DFT results

At the r²SCAN+U+rVV10 level, trigonal Cs3TlMn2Br9 in P-3m1 shows an electrons per atom (filled shells, Cs 5p) of 6.0, a band centre from the Fermi level (filled shells, Cs 5p) of -7.35 eV, an electrons per atom (filled shells, Tl 6s) of 1.6, a band centre from the Fermi level (filled shells, Tl 6s) of -4.43 eV, an electrons per atom (filled shells, Tl 6p) of 1.2 and an electrons per atom (filled shells, Mn 3d) of 5.2.